With r²SCAN, we obtain for an In atom (neighbours O at 2.12, 2.16, 2.19, 2.20 and 2.21 Å; H at 1.80 Å; nearest metal In at 2.96 Å; 1.8 Å from the defect) at an O vacancy holding two H (charge 0; as two H on metals; the missing O was bonded to 4 In; nearest metals In at 2.1 Å, In at 2.2 Å, In at 2.3 Å, In at 2.4 Å and Ga at 3.2 Å) in amorphous multicomponent oxide with In, Ga and Zn cations in a mole ratio of 4:1:1 (remark: not checked against measurements; a learned potential made the glass; with the core hole its sign may differ) an initial-state indium 1s core-electron binding energy minus its mean value in the film without defects of -0.02 eV and an initial-state In 1s core-level binding energy shift relative to the same atom in the defect-free structure of 0.12 eV.
Calculations on the decomposition of surface-bound MoCl₄ to surface-bound MoCl₃ and Cl on Mo(321) with 5.4 coadsorbed Si atoms per nm² (cell cross-section 1.11 nm^2) with RPBE//rev-vdW-DF2 (remark: the top lies below the separated reactants or products) yield a saddle-point energy with respect to the gaseous reactant of -1.89 eV and a change in transition-state energy from the clean surface, with both energies relative to the gas of 1.84 eV.
With DD-r²SCAN, we obtain for Al at the Si position neighboring Al at the Si position (Al(Si)–Al(Si)) in β-SiC (global-minimum configuration found for each charge state) (remark: the pair may not be bound; not checked against measurements) a charge-state -2 relaxation volume, Fermi level pinned to the valence band edge of 7.9 Å³, a relaxation volume of the defect with charge -2, electron chemical potential at the CBM of 8.5 Å³, a minimum dE_f/dε over defect orientations for biaxial tensile strain in the (001) plane, q = -2, E_F at the VBM of -161 meV/%, a maximum dE_f/dε over defect orientations for biaxial tensile strain in the (001) plane, q = -2, E_F at the VBM of -148 meV/%, a minimum ∂E_form/∂ε over orientations, uniaxial tension along [110] with lateral relaxation, charge state -2, Fermi level at E_v of -85 meV/% and a strain coefficient of the formation energy (tension positive) for uniaxial loading along [110] with free lateral relaxation, most positive over orientations, charge -2, Fermi level at E_V of -74 meV/%.
Calculations on F at the O position neighboring N at the O position (F(O)–N(O)) in tetragonal HfSiO₄ (I4₁/amd) (charge 0, atom: Si with 1 N at 1.62 Å, 2 O at 1.62 Å and 1 F at 1.72 Å, 1.6 Å from the defect) with PBEsol ΔSCF on r²SCAN geometries (remark: such values missed their lab check; the frozen core may make Si's shifts 10 to 20% too large) yield an E_B(Si 2p) − E_B(Si 2p, perfect crystal) of -0.12 eV.
Calculations on TaH₂Br₃ + SiH₄ → TaH₃Br₂ + SiH₃Br (gas-phase ligand exchange) with ωB97M-V//ωB97X-D3(BJ) (remark: not checked against measurements) yield a reaction enthalpy ΔH_r (298 K) of 63.0 kJ mol⁻¹, a ΔG of reaction at 100 °C and 1 bar of 52.2 kJ mol⁻¹, a ΔG of reaction at 200 °C and 1 bar of 48.7 kJ mol⁻¹, a ΔG of reaction at 300 °C and 1 bar of 45.0 kJ mol⁻¹ and a ΔG of reaction at 400 °C and 1 bar of 41.1 kJ mol⁻¹.
Calculations on a Si vacancy near the interface of SiO2 on Si(001) (model 3) (7.6 Å into the Si from interface 1, at a site bonded to 4 Si) with HSE (remark: one site in one model; this method missed its lab check) yield a +1/0 trap level above the silicon valence band edge of 0.14 eV, a trap depth below the Si conduction band, +1/0 transition of 0.98 eV, an E(+1/0) − E_V, with E_V of amorphous SiO₂ of 3.55 eV, a trap depth below the conduction band of amorphous SiO₂, +1/0 transition of 3.92 eV, a 0/-1 trap level above the silicon valence band edge of 0.67 eV and a trap depth below the Si conduction band, 0/-1 transition of 0.46 eV.
Calculations on an O atom (bonded to O) of intact adsorbed O2 on clean W(110) (areal coverage of 0.88 per square nanometer) with PBEsol ΔSCF on r²SCAN+rVV10 geometries (remark: not checked against measurements; at best metastable, as a reacted form is lower) yield an E_B(O 1s) + Φ(adsorbate-free surface) − E_B(O 1s of O bonded to 2 H in gas-phase H₂O) of -4.53 eV.
With optB86b-vdW on r²SCAN geometries, we obtain for vacancy-assisted Li migration in tetragonal Ru₂Al₃ (I4/mmm) (replacing ruthenium, with a ruthenium-site vacancy as its partner) (remark: not checked against measurements) a binding energy of the solute–vacancy pair (positive values mean binding) of 0.39 eV.
Calculations on Nb3 cluster adsorbed on the bare theta-TaN(0001) surface with Ta termination (most stable structure located, not reacted with the substrate) with GGA-PBEsol (remark: the same calculation in r2SCAN+rVV10 missed its lab check) yield an island binding energy per atom with respect to well-separated adatoms (> 0 if bound) of 0.60 eV, an E_detach (one atom to an isolated adatom) of 0.66 eV and a formation energy per atom with respect to bulk metal of 0.50 eV.
Calculations on an ordered monolayer of the phosphonic acid C12H24F3O3P (R-PO(OH)2 → RPO3H* + H*, R = 12,12,12-trifluorododecyl, H* on a surface anion) on adsorbate-free wurtzite-structure ZnO(10-10) (packing density 3.98 molecules/nm², 2 per supercell) with rev-vdW-DF2 (remark: not checked against measurements; protons moved, so the layer isn't quite the equation's product) yield a monolayer formation energy per molecule from the uncoated substrate and the vapor (negative values favorable) of -3.81 eV and a reaction energy per unit area relative to the uncoated surface and gas-phase molecules (negative = favorable) of -15.1 eV/nm².
With rev-vdW-DF2, we obtain for the band of the Hf-Cl stretch of Cl bonded to Hf (mixed with the Hf-N stretch of NH2 bonded to Hf and Si; one mode per cell) at the reacting site after the step N-H* + HfCl4 → N-HfCl3* + HCl on amorphous Si₃N₄ at surface coverages of 4.3 nm⁻² for NH₂ and 4.3 nm⁻² for NH (supercell cross-section 1.2 nm²) (remark: one small patch, and a learned potential made the glass; the product may have lower forms) a mean internuclear distance r of the bonds taking part in the stretch of 2.348 Å.
With rev-vdW-DF2, we obtain for the band of the bend of OH bonded to Hf and Si (one mode per cell) at the reacting site before the step O-HfCl3* + H2 → O-HfHCl2* + HCl (earlier: HfCl4 binds at O-H and loses Cl as HCl) on α-cristobalite SiO₂(101) surface with 4.9 single silanol groups per nm² (supercell cross-section 1.6 nm²) (remark: not checked against measurements) an IR intensity per cell from the dynamic dipole normal to the surface of 100 km/mol.
With optB88-vdW//rev-vdW-DF2, we obtain for the reaction Zr(CH3)2Cp2* → Zr(CH2)(CH3)Cp2* + H* on Si-terminated ZrSi2(021) (axes c < a < b) (remark: the same calculation in rev-vdW-DF2 missed its lab check) an activation energy from the adsorbed reactant of 0.63 eV and a saddle-point energy with respect to the gaseous reactant of -0.65 eV.
With r²SCAN on r²SCAN+rVV10 geometries, we obtain for a surface O atom (bonded to H and Hf, and to Si of the adsorbate; donating an H bond to O; 0.2 Å above the adsorbate-free surface's top heavy atom) beside intact adsorbed SiI4 on hydroxylated monoclinic HfO2(-111), with 2.3 terminal OH and 2.3 bridging OH per nm² (coverage 0.76 per nm²) (remark: partly dissociated, with a bond stretched by over 18%; at best metastable, as a reacted form is lower) a ground-state Bader charge of O of -1.52 e and a final-state Bader charge of O, including the core-hole charge of -0.97 e.
Calculations on the V_O–S complex in tetragonal RuO₂ (P4₂/mnm) (S coordinated by 3 Ru and 1 O) with r²SCAN (remark: run without spin, though r2SCAN would give the crystal moments) yield a QTAIM atomic charge q(S) of -0.21 e and a S Bader volume of 15.0 Å³.
Calculations on the first TS of HF₂⁻ cleaving the Si–Ge bond of SiH(GeH₃)(OH)–GeH₃, a SiGe cluster, with NH₄⁺ present, in aqueous solution (3 further explicit waters, etchant at 1 mol/L, its parts already together, associative path; at this point: Si-F forms) with ωB97M-V/SMD//B3LYP-D4 yield a Wiberg index of the scissile Si–Ge bond to the leaving group of 0.95, a q_IAO(central Si) of 0.78 e, a net atomic charge of the leaving Ge from IAO population analysis of 0.20 e and a Wiberg index for the partially formed Si-F bond of 0.14.
With LDA on r²SCAN+rVV10 geometries, we obtain for a substrate-free Hf₀.₅Zr₀.₅O₂ film 8 cation layers thick, cut parallel to the (111) plane of the non-polar Pbcn crystal (bare slab with cations ordered in alternating Hf and Zr planes, Miller indices for a 4.9 × 5.7 × 5.2 Å cell) (remark: not checked against measurements) a bulk energy difference ΔE, parent phase minus monoclinic (P21/c) phase of 194.4 meV per cation.
With r²SCAN with HSE06 band edges, we obtain for In on Zr's site in monoclinic ZrO2 (P21/c) (remark: a further charge may be stable; this method missed its lab check) a max. stable charge state q of 1 e and a q_min (lowest stable charge state) of -1 e.
With ωB97M-V/C-PCM//B3LYP-D4, we obtain for the reaction of H₃PO₄ with GeH(OH)(SiH₃)₂ in aqueous solution to form H₂O and P(O)(OH)₂(OGeH(SiH₃)₂) (undissociated species, c = 1 mol/L, pure H2O as implicit solvent only) (remark: checked against only a few measurements) a G(products) − G(reactants) at 25 °C of -13.9 kJ mol⁻¹.
With r²SCAN+rVV10//rev-vdW-DF2, we obtain for the reaction Al(C2H5)3* → Al(C2H5)2* + C2H5* on Al-terminated γ-TiAl(110) precovered with 17.5 Al per nm² (1.37 nm² cell) (remark: the same calculation in rev-vdW-DF2 missed its lab check on clean surfaces' barriers; no saddle was found on the path; the slab's lower magnetic state isn't used) an energy of the highest point on the proposed path relative to the adsorbed reactant of 0.06 eV, an energy of the highest point on the proposed path relative to the gas-phase reactant of -1.13 eV and a ΔE_max of the proposed path (covered − clean surface, gas-phase reference) of 0.18 eV.
Calculations on acid hydrolysis of the Si–F bond in Si(OH)₃-F by aqueous H₃O⁺ (no further explicit solvent waters, etchant at 1 M, associative pathway) with LC-ωPBE-D3(BJ)/SMD//B3LYP-D4 (remark: this method missed its lab check; the change with temperature is unreliable; with so few waters the barrier may be far off) yield a log10 of the per-bond transition state theory rate in s⁻¹ at 80 °C in 1 M etchant of -8.4 and a log10 of the per-bond transition state theory rate in s⁻¹ at 160 °C in 1 M etchant of -5.6.
Calculations on the reaction Ru(acac)2(CO)2* → Ru(acac)(CO)2* + acac* on Al-terminated RuAl(100) precovered with 1.9 CH3CH(CH2)CH3 per nm² (1.61 nm² cell, acac: acetylacetonate) with optB88-vdW//rev-vdW-DF2 (remark: the same calculation in rev-vdW-DF2 missed its lab check on clean surfaces' barriers; any barrier to entering the layer is left out) yield a saddle-point energy with respect to the gaseous reactant of -4.75 eV.
Calculations on an O atom (bonded to 2 In and 2 Zn at 1.99 to 2.19 Å) in amorphous In-Zn-O with In:Zn = 1:2 (quenched sample no. 3, free of defects) with r²SCAN (remark: such values missed their lab check; a learned potential made the glass) yield a C_Q(¹⁷O) of -2.84 MHz and an EFG asymmetry parameter η of 0.82.
Calculations on the loss of chlorine from Al(N(CH₃)₂)2Cl* to form Al(N(CH₃)₂)2* and Cl* on aluminum-terminated NiAl(100) with RPBE//rev-vdW-DF2 (remark: this method puts whole depositions too far uphill) yield a surface reaction energy ΔE, each adsorbate in its own cell of 0.11 eV.